Calculated properties

According to r2SCAN+rVV10, perovskite BaZrO3 with 1 Ba replaced by Cd in a supercell of 8 formula units (relaxed to zero stress, space group Pm) (remark: not checked against measurements) has a mean distance between barium and its coordinating neighbours of 2.900 angstrom, a minimum bond length around Ba of 2.688 angstrom, a Ba-site ECoN of 10.8, a maximum deviation of barium from its ideal crystallographic position of 0.10 angstrom, a mean distance between cadmium and its coordinating neighbours of 2.399 angstrom and a minimum bond length around Cd of 2.305 angstrom.